Simulation summary

adsorbate-free rutile-type TiO2(110), ordered monolayer of C6H6O (R-OH → RO* + H*, R = phenyl, H* on a surface anion), 2.61 molecules per nm², 1 per cell by rev-vdW-DF2 (remark: this kind of calculation missed its lab check; sensitive to the slab's thickness) => molecular layer thickness, taken as the vertical distance from the uncoated surface's top atom to the layer's top atom, H not counted 3.2 Å